Formula	Symmetry	Case	Theory	Result	experiment
Mg₉W₁₂(OH)₂S₂₄Cl₁₆	P3	nitrogen on the sulfur site	the study of a defect (r2SCAN+rVV10, along one configuration coordinate)	defect emission linewidth (FWHM) at room temperature 0.15 eV	-
Be₂TeSe	I-42d	-	HSE06 with spin-orbit coupling where it matters, at 300 K	m*_DOS,h (HSE06) 0.54 mₑ	-
Ni₉Sb₈	P-6m2	compare: mixture	BEEF-vdW against the same mixture relaxed again	BEEF-vdW energy relative to the mixture of competing phases 19 meV atom⁻¹	-
SbO(SO4)F	P21/c	(010) surface	r2SCAN+rVV10	semilocal IP 10.40 eV; χ (semilocal DFT) 7.83 eV	-
L12 TiAl3	Pm-3m	(111) surface	GGA-PBEsol	surface energy σ 1.1 J m⁻²	-
Ti₃VC₃N(100) surface	I4₁32	-	r2SCAN meta-GGA	WF 3.7 eV	-
sodium metasilicate	Cmc2₁	ion: H, by: interstitial, directions: 1	a learned potential (on structures that it relaxed and DFT didn't)	ML-potential diffusion barrier for interstitial hydrogen along the most favourable path 0.43 eV	-
Pb2CdS3	C2/m	-	r2SCAN+rVV10	hydrogenic donor binding energy 1.0 meV; aB* of a hydrogen-like donor 95.4 Å; static dielectric constant for point-charge screening 71.9	-
Sr6Ca3Sn7Se16	Pm-3n	-	r2SCAN+rVV10	magnetization M 0.0 μ_B/atom	-
Mg₁₅CdO₁₆	Im-3m	-	HSE06 hybrid DFT	cell volume per atom 10 Å^3/atom	-
Ni₅Pd₄	I4/mmm	-	r2SCAN meta-GGA	computed energy band gap 0.0 eV	-
cesium nitrate	Pmmn	-	r2SCAN+rVV10	B0 25 GPa	CsNO3 (P31): bulk modulus = 19.2 GPa
CoNi₂(0001) surface	P-3m1	slab: large	RPBE	RPBE ΔE_ads(*O) 0.53 eV	-
Os₂TiGe	Fm-3m	-	r2SCAN meta-GGA	magnetization M 0.0 μ_B/atom	-
Mg₃Ag₅	Cmmm	-	DFT-LDA	elastic shear modulus 21 GPa; Young modulus 60 GPa	-
TaMo₂N₄	Pmma	-	r2SCAN meta-GGA	cell volume per atom 11 Å^3/atom	-
Na₂PtTe₃	C2/m	-	HSE06 hybrid DFT	computed energy band gap 0.7 eV	-
NaLaTi₃Bi₅	C2/m	-	r2SCAN+rVV10	density ρ 8.51 g/cm3; energy relative to competing phases 13 meV atom⁻¹; E_coh 3.80 eV atom⁻¹; DOS at the Fermi level 0.59 per eV per atom	-
ScAlTeS₂	C2/m	-	HSE06+D3	magnetization M 0.0 μ_B/atom	-
L12 ZrIr3	Pm-3m	-	r2SCAN with the RPA's correction	RPA-corrected mean E_vac for a set of vacancies 3.18 eV	-
L12 trinickel silicide	-	-	r2SCAN meta-GGA	elastic shear modulus 117 GPa; Young modulus 302 GPa	Young's modulus = 139.3 GPa
AsTe(210) surface	Fm-3m	-	r2SCAN+rVV10	WF 4.4 eV	-
CaMg₂Zr₃N₆	Fddd	-	r2SCAN meta-GGA	magnetization M 0.0 μ_B/atom	-
Cs₂MgIr₈Al₅Ge₂	I4/mmm	-	r2SCAN+rVV10	density ρ 10.86 g/cm3; E_coh 5.74 eV atom⁻¹; DOS at the Fermi level 0.359 per eV per atom	-